Q: What does PBEsol+DMFT at 600 K with no U on the anions give for monoclinic Cr1 Fe3 O16 V4 [C2, monoclinic]?
A: The photon energy at which an insulator's DMFT absorption coefficient reaches 5 μm⁻¹ is 2.3 eV, the DMFT absorption coefficient at 633 nm is 2.9 per μm, the reflectance at a wavelength of 633 nm from dynamical mean-field theory is 20 %, the energy gap of the paramagnetic state in the DFT+DMFT calculation of optical properties is 1.5 eV and the DMFT solar absorptance of an insulating film 200 nm thick is 35 %.